First-principles data

PBEsol ΔSCF on r2SCAN+rVV10 geometries gives a surface W atom (bonded to 10 W, and to O of the adsorbate; 0.1 Å above the adsorbate-free surface's top heavy atom; one of 3 alike) beside reacted Si(nPr)(OMe)3 (split into C5H13O2Si (on W) and CH3O (on W)) on bare W(110) (coverage 0.67 per nm²) (remark: its lab check passed, but had no case like this; other products may be lower) a W 4f7/2 core-level binding energy relative to EF (calibrated against one experimental peak) of 31.43 eV and a W 4f7/2 CLS relative to the substrate component of 0.04 eV.
r2SCAN ΔSCF gives a W atom (bonded to 1 N at 1.90 Å and 9 W at 2.66 to 3.40 Å; bonded to the added N; in the electrode's outer plane that the polarization points away from) at N on O's site (1.8 Å into the orthorhombic Hf0.5Zr0.5O2 from the electrode's outer plane that the polarization points away from) in a stack of orthorhombic Hf0.5Zr0.5O2 sandwiched between W(001) electrodes (remark: atoms' shifts narrowly missed their lab check; one small model of the interface) a W 4f7/2 BE (vs. EF, calibrated to one measured line) of 30.97 eV and a W 4f core-electron binding energy (CEBE) minus its mean inside the electrode without the defect of 0.00 eV.
RPBE ΔSCF on r2SCAN+rVV10 geometries predicts that a W atom (in Cl4W; bonded to 4 Cl, and to 5 Ti of the surface) of the adsorbed product of the step WCl5 → WCl4* + Cl* on clean Ti(0001) surface (coverage 0.84 × 10¹⁴ cm⁻²) (remark: its lab check passed, but had no case like this; its calibration, in a metal, may not carry over; the product may have lower forms; less sure for a transition metal in a compound) has a W 4f7/2 core-level binding energy relative to EF (calibrated against one experimental peak) of 31.25 eV.